Simulation summary

Compound	Case	Method	Remark	Most stable charge state over the full EF range of the a-In2O3 bandgap [e]
near-interface oxygen vacancy in a-HfO2/a-In2O3	4-coordinated site (all Hf) in amorphous HfO2, 5.5 Å away from interface 2	HSE06	one site in one model; shallow levels aren't counted; a lower structure may be missing	2